Formula & System & Method & Remark & Shortest hydrogen bond (O-H···O), adsorbate H to acceptor [Å] & Largest-magnitude change in C-O bond length on adsorption (signed) [Å] & Largest-magnitude change in O-H bond length on adsorption (signed) [Å] & Largest change in C–C bond distance upon adsorption [Å] \\
\hline
acetic acid adsorbed on amorphous SiO2 with 4.1 F per nm² & coverage 0.69 × 10¹⁴ cm⁻², molecular state & r2SCAN+rVV10 & one small patch, and a learned potential made the glass; the surface is metastable, as it has a lower form & 2.02 & -0.014 & 0.007 & -0.005 \\